Simulation summary

r²SCAN+rVV10 on rescaled r²SCAN geometries run on CoSi (P213), H trapped at a vacancy of Si, H next to 3 Co (remark: not checked against measurements) finished: vacancy trapping energy of interstitial hydrogen neglecting zero-point energy (positive when trapping is favorable) = 1.41 eV, Eb(H–vacancy) for interstitial H (positive = bound, incl. r²SCAN ZPE) = 1.43 eV
r²SCAN+rVV10 on rescaled r²SCAN geometries run on NiSi2 (nickel silicide) (Fm-3m), H trapped at a vacancy of Si, 1 Ni and 1 Si around the hydrogen atom (remark: not checked against measurements) finished: vacancy trapping energy of interstitial hydrogen neglecting zero-point energy (positive when trapping is favorable) = 1.19 eV, Eb(H–vacancy) for interstitial H (positive = bound, incl. r²SCAN ZPE) = 1.14 eV